DFT results

Compound  Case  Method  Shortest O(adsorbate)-Cu(surface) bond length [Å]
OH adsorbate on the clean (100) surface of copper  coverage 0.99 per nm², intact  RPBE  2.22